| formula | system | method | variation of reflectance R with polarisation at 775 nm [points] |
|---|---|---|---|
| 2Ha-tantalum diselenide | wavelength: 775, thickness: 10 | r2SCAN | 5 |